Simulation summary

orthorhombic Ba2PdH4 (Pnma, no. 62) by r²SCAN → square root of the a-axis mean-square displacement of Ba at 298 K 0.108 Å, rms displacement of Ba along the b axis at 298 K 0.108 Å, root-mean-square displacement of barium along the c axis at 298 K 0.108 Å, square root of the a-axis mean-square displacement of Pd at 298 K 0.113 Å, rms displacement of Pd along the b axis at 298 K 0.111 Å, root-mean-square displacement of palladium along the c axis at 298 K 0.113 Å
Gd3ScO6 (R-3) by r²SCAN → root-mean-square displacement of gadolinium along the c axis at 298 K 0.068 Å, 298 K rms displacement ⟨u_⊥c²⟩^(1/2) of gadolinium atoms 0.062 Å, root-mean-square displacement of scandium along the c axis at 298 K 0.069 Å, 298 K rms displacement ⟨u_⊥c²⟩^(1/2) of scandium atoms 0.066 Å, root-mean-square displacement of oxygen along the c axis at 298 K 0.083 Å, 298 K rms displacement ⟨u_⊥c²⟩^(1/2) of oxygen atoms 0.076 Å
YZnSn (P63/mmc) by r²SCAN → root-mean-square displacement of yttrium along the c axis at 298 K 0.085 Å, 298 K rms displacement ⟨u_⊥c²⟩^(1/2) of yttrium atoms 0.087 Å, root-mean-square displacement of zinc along the c axis at 298 K 0.124 Å, 298 K rms displacement ⟨u_⊥c²⟩^(1/2) of zinc atoms 0.085 Å, root-mean-square displacement of tin along the c axis at 298 K 0.089 Å, 298 K rms displacement ⟨u_⊥c²⟩^(1/2) of tin atoms 0.078 Å
rhombohedral Ba3SrIrO6 (R-3c, no. 167) by r²SCAN → root-mean-square displacement of oxygen along the c axis at 298 K 0.084 Å, 298 K rms displacement ⟨u_⊥c²⟩^(1/2) of oxygen atoms 0.092 Å
orthorhombic Ca2InN (Cmcm, no. 63) by r²SCAN → square root of the a-axis mean-square displacement of N at 298 K 0.083 Å, rms displacement of N along the b axis at 298 K 0.093 Å, root-mean-square displacement of nitrogen along the c axis at 298 K 0.096 Å
Na2Er2B2TeO10 (P21/c) by r²SCAN → square root of the a-axis mean-square displacement of O at 298 K 0.085 Å, rms displacement of O along the b axis at 298 K 0.090 Å, root-mean-square displacement of oxygen along the c axis at 298 K 0.083 Å
tetragonal Sr2Mn2OSe2F2 (I4/mmm, no. 139) by r²SCAN → root-mean-square displacement of strontium along the c axis at 298 K 0.124 Å, 298 K rms displacement ⟨u_⊥c²⟩^(1/2) of strontium atoms 0.089 Å, root-mean-square displacement of manganese along the c axis at 298 K 0.147 Å, 298 K rms displacement ⟨u_⊥c²⟩^(1/2) of manganese atoms 0.094 Å, root-mean-square displacement of oxygen along the c axis at 298 K 0.219 Å, 298 K rms displacement ⟨u_⊥c²⟩^(1/2) of oxygen atoms 0.078 Å
monoclinic Ba2YSe3 (C2/m, no. 12) by r2SCAN+rVV10 → square root of the a-axis mean-square displacement of Ba at 298 K 0.101 Å, rms displacement of Ba along the b axis at 298 K 0.100 Å, root-mean-square displacement of barium along the c axis at 298 K 0.100 Å, square root of the a-axis mean-square displacement of Y at 298 K 0.099 Å, rms displacement of Y along the b axis at 298 K 0.098 Å, root-mean-square displacement of yttrium along the c axis at 298 K 0.097 Å